DFT results

## tetragonal ScHfZr2N in P4/mmm
r²SCAN results
C11: 193 GPa
C12: 94.5 GPa
C13: 93.4 GPa
C33: 231 GPa
C44: 83.8 GPa
C66: 78.7 GPa

## tetragonal Hf4NiZn3 in P4/mmm
r²SCAN results
C11: 172 GPa
C12: 106 GPa
C13: 113 GPa
C33: 157 GPa
C44: 70.1 GPa
C66: 71.2 GPa